Computed values

* Nb4GeC2 (Cmcm): r2SCAN unscreened free-carrier plasma energy ħω_p 3.23 eV, unscreened plasma energy (minimum over polarisation directions) 2.86 eV, position of the lowest plasmon resonance 21.39 eV, plasmonic figure of merit −ε′/ε″ at 633 nm 0.03, solar absorptance of an opaque sample 41 %, VLT (10 nm film) 20 %